{"formula": "substitutional Ni on the Al site at the 52.2° Σ75 (3 -4 0)/(2 -11 10) asymmetric grain boundary in CsCl-type NiAl", "case": "lowest-energy configuration found, 6.5 antisites/nm²", "xc": "RPBE", "remark": "not checked against measurements; a lower structure may exist; may depend on the cell's size", "segregation energy from a substitutional site in bulk NiAl (negative if bound) (mean per antisite atom) [eV]": -0.42}